Task: estimate the r2SCAN result for a Ga atom (bonded to 5 O; to 4 O without the defect; 3.81 Å from the defect) at an O vacancy holding two H (charge 0; as two H on metals; the missing O was bonded to 2 In and 1 Ga; nearest metals Ga at 1.8 Å, In at 2.1 Å, Zn at 3.0 Å, In at 3.2 Å and Zn at 3.4 Å) in amorphous In-Ga-Zn oxide (In:Ga:Zn = 5:1:6) (remark: not checked against measurements; a learned potential made the glass; includes a lasting rearrangement of the glass; with the core hole its sign may differ).
Answer: initial-state chemical shift of the Ga 1s binding energy from its mean in the defect-free film -0.20 eV and Ga 1s BE shift (initial state only, same atom, defective minus pristine) -0.40 eV

Task: estimate the HSE06 result for Na5Sn2 [R-3m] (r2SCAN structure).
Answer: v_F (Fermi-surface average) 6.59 ×10⁵ m/s